Computed values

Within DFT (r2SCAN), LaYInAl intermetallic in F-43m is found to have a reflectivity for light of wavelength 450 nm of 64 %, a reflectivity for light of wavelength 550 nm of 61 %, a reflectivity for light of wavelength 633 nm of 61 % and a reflectivity for light of wavelength 650 nm of 61 %.

Within DFT (r2SCAN), Ca4PdAg3 intermetallic in P4/mmm is found to have a reflectivity for light of wavelength 450 nm of 52 %, a reflectivity for light of wavelength 550 nm of 70 %, a reflectivity for light of wavelength 633 nm of 72 % and a reflectivity for light of wavelength 650 nm of 73 %.

NbNiB in C2/m was studied in DFT (r2SCAN), where its reflectivity for light of wavelength 450 nm equals 51 %, its reflectivity for light of wavelength 550 nm equals 50 %, its reflectivity for light of wavelength 633 nm equals 51 % and its reflectivity for light of wavelength 650 nm equals 52 %.

strontium hafnium sulfide (SrHf4S8) in R-3m was studied in DFT (r2SCAN), where its reflectivity for light of wavelength 450 nm equals 30 %, its reflectivity for light of wavelength 550 nm equals 17 %, its reflectivity for light of wavelength 633 nm equals 13 % and its reflectivity for light of wavelength 650 nm equals 12 %.

Within DFT (r2SCAN), LiIn in Fd-3m is found to have a reflectivity for light of wavelength 450 nm of 67 %, a reflectivity for light of wavelength 550 nm of 61 %, a reflectivity for light of wavelength 633 nm of 57 % and a reflectivity for light of wavelength 650 nm of 56 %.

praseodymium titanium antimonide (Pr3TiSb5) in P6_3/mcm was studied in r2SCAN+rVV10, where its reflectivity for light of wavelength 450 nm equals 50 %, its reflectivity for light of wavelength 550 nm equals 49 %, its reflectivity for light of wavelength 633 nm equals 54 % and its reflectivity for light of wavelength 650 nm equals 53 %.

SrLaPd2P2 in P-3m1 was studied in DFT (r2SCAN), where its reflectivity for light of wavelength 450 nm equals 31 %, its reflectivity for light of wavelength 550 nm equals 36 %, its reflectivity for light of wavelength 633 nm equals 37 % and its reflectivity for light of wavelength 650 nm equals 38 %.

Sc4PS3 in Pm-3m was studied in DFT (r2SCAN), where its reflectivity for light of wavelength 450 nm equals 19 %, its reflectivity for light of wavelength 550 nm equals 15 %, its reflectivity for light of wavelength 633 nm equals 38 % and its reflectivity for light of wavelength 650 nm equals 49 %.

EuCo2As2 in I4/mmm was studied in DFT (r2SCAN), where its reflectivity for light of wavelength 450 nm equals 37 %, its reflectivity for light of wavelength 550 nm equals 48 %, its reflectivity for light of wavelength 633 nm equals 52 % and its reflectivity for light of wavelength 650 nm equals 52 %.

Within DFT (r2SCAN), TiNb4Zn in P4/mmm is found to have a reflectivity for light of wavelength 450 nm of 55 %, a reflectivity for light of wavelength 550 nm of 55 %, a reflectivity for light of wavelength 633 nm of 60 % and a reflectivity for light of wavelength 650 nm of 61 %.

Within DFT (r2SCAN), Ca5Mg3 intermetallic in Cmmm is found to have a reflectivity for light of wavelength 450 nm of 56 %, a reflectivity for light of wavelength 550 nm of 65 %, a reflectivity for light of wavelength 633 nm of 79 % and a reflectivity for light of wavelength 650 nm of 81 %.

lanthanum magnesium rhodium silicide (La2MgRh4Si3) in P-4m2 was studied in DFT (r2SCAN), where its reflectivity for light of wavelength 450 nm equals 48 %, its reflectivity for light of wavelength 550 nm equals 48 %, its reflectivity for light of wavelength 633 nm equals 49 % and its reflectivity for light of wavelength 650 nm equals 49 %.

Within DFT (r2SCAN), titanium niobium silicide (TiNbSi) in Pnma is found to have a reflectivity for light of wavelength 450 nm of 50 %, a reflectivity for light of wavelength 550 nm of 53 %, a reflectivity for light of wavelength 633 nm of 55 % and a reflectivity for light of wavelength 650 nm of 55 %.

Within r2SCAN+rVV10, strontium tin arsenide (SrSn2As2) in R-3m is found to have a reflectivity for light of wavelength 450 nm of 54 %, a reflectivity for light of wavelength 550 nm of 45 %, a reflectivity for light of wavelength 633 nm of 45 % and a reflectivity for light of wavelength 650 nm of 45 %.

Within DFT (r2SCAN), Sr2MgGa4Sn3 intermetallic in P-4m2 is found to have a reflectivity for light of wavelength 450 nm of 60 %, a reflectivity for light of wavelength 550 nm of 59 %, a reflectivity for light of wavelength 633 nm of 62 % and a reflectivity for light of wavelength 650 nm of 62 %.

Within DFT (r2SCAN), PdPt3In4 intermetallic in R3 is found to have a reflectivity for light of wavelength 450 nm of 54 %, a reflectivity for light of wavelength 550 nm of 59 %, a reflectivity for light of wavelength 633 nm of 62 % and a reflectivity for light of wavelength 650 nm of 62 %.

Within DFT (r2SCAN), cobalt rhodium zinc germanide (CoRh4Zn2Ge) in P4/mmm is found to have a reflectivity for light of wavelength 450 nm of 55 %, a reflectivity for light of wavelength 550 nm of 55 %, a reflectivity for light of wavelength 633 nm of 58 % and a reflectivity for light of wavelength 650 nm of 58 %.

Within DFT (r2SCAN), lutetium copper silicide (Lu3Cu4Si4) in Immm is found to have a reflectivity for light of wavelength 450 nm of 48 %, a reflectivity for light of wavelength 550 nm of 47 %, a reflectivity for light of wavelength 633 nm of 50 % and a reflectivity for light of wavelength 650 nm of 50 %.

La3RhPt intermetallic in P2_1/m was studied in DFT (r2SCAN), where its reflectivity for light of wavelength 450 nm equals 44 %, its reflectivity for light of wavelength 550 nm equals 50 %, its reflectivity for light of wavelength 633 nm equals 53 % and its reflectivity for light of wavelength 650 nm equals 54 %.

Sr2ZnIn intermetallic in Fm-3m was studied in DFT (r2SCAN), where its reflectivity for light of wavelength 450 nm equals 68 %, its reflectivity for light of wavelength 550 nm equals 60 %, its reflectivity for light of wavelength 633 nm equals 55 % and its reflectivity for light of wavelength 650 nm equals 55 %.

SrCaPt8B2 in P6/mmm was studied in DFT (r2SCAN), where its reflectivity for light of wavelength 450 nm equals 50 %, its reflectivity for light of wavelength 550 nm equals 57 %, its reflectivity for light of wavelength 633 nm equals 58 % and its reflectivity for light of wavelength 650 nm equals 57 %.

Within DFT (r2SCAN), LaPdHg intermetallic in P-62m is found to have a reflectivity for light of wavelength 450 nm of 38 %, a reflectivity for light of wavelength 550 nm of 53 %, a reflectivity for light of wavelength 633 nm of 58 % and a reflectivity for light of wavelength 650 nm of 58 %.

CrRh2Zn intermetallic in Fm-3m was studied in DFT (r2SCAN), where its reflectivity for light of wavelength 450 nm equals 58 %, its reflectivity for light of wavelength 550 nm equals 64 %, its reflectivity for light of wavelength 633 nm equals 63 % and its reflectivity for light of wavelength 650 nm equals 63 %.

LaScSi3 in Cmcm was studied in DFT (r2SCAN), where its reflectivity for light of wavelength 450 nm equals 42 %, its reflectivity for light of wavelength 550 nm equals 54 %, its reflectivity for light of wavelength 633 nm equals 56 % and its reflectivity for light of wavelength 650 nm equals 56 %.

Within DFT (r2SCAN), AgZn3Ga4 intermetallic in C2/m is found to have a reflectivity for light of wavelength 450 nm of 87 %, a reflectivity for light of wavelength 550 nm of 85 %, a reflectivity for light of wavelength 633 nm of 83 % and a reflectivity for light of wavelength 650 nm of 83 %.

Within DFT (r2SCAN), Hf3ZrN in Immm is found to have a reflectivity for light of wavelength 450 nm of 48 %, a reflectivity for light of wavelength 550 nm of 53 %, a reflectivity for light of wavelength 633 nm of 56 % and a reflectivity for light of wavelength 650 nm of 57 %.

Within DFT (r2SCAN), V2MoRh intermetallic in P4/mmm is found to have a reflectivity for light of wavelength 450 nm of 59 %, a reflectivity for light of wavelength 550 nm of 63 %, a reflectivity for light of wavelength 633 nm of 67 % and a reflectivity for light of wavelength 650 nm of 68 %.

MoMnCo2 intermetallic in Fm-3m was studied in DFT (r2SCAN), where its reflectivity for light of wavelength 450 nm equals 66 %, its reflectivity for light of wavelength 550 nm equals 59 %, its reflectivity for light of wavelength 633 nm equals 62 % and its reflectivity for light of wavelength 650 nm equals 61 %.

FeNiAl2 intermetallic in P4/mmm was studied in DFT (r2SCAN), where its reflectivity for light of wavelength 450 nm equals 40 %, its reflectivity for light of wavelength 550 nm equals 53 %, its reflectivity for light of wavelength 633 nm equals 54 % and its reflectivity for light of wavelength 650 nm equals 54 %.

magnesium palladium antimonide (Mg2Pd5Sb2) in P4/mmm was studied in DFT (r2SCAN), where its reflectivity for light of wavelength 450 nm equals 58 %, its reflectivity for light of wavelength 550 nm equals 60 %, its reflectivity for light of wavelength 633 nm equals 66 % and its reflectivity for light of wavelength 650 nm equals 67 %.

potassium nitride (K2N3) in Fdd2 was studied in r2SCAN+rVV10, where its reflectivity for light of wavelength 450 nm equals 14 %, its reflectivity for light of wavelength 550 nm equals 25 %, its reflectivity for light of wavelength 633 nm equals 36 % and its reflectivity for light of wavelength 650 nm equals 38 %.

Within DFT (r2SCAN), MgPd2 in I4/mmm is found to have a reflectivity for light of wavelength 450 nm of 49 %, a reflectivity for light of wavelength 550 nm of 54 %, a reflectivity for light of wavelength 633 nm of 59 % and a reflectivity for light of wavelength 650 nm of 59 %.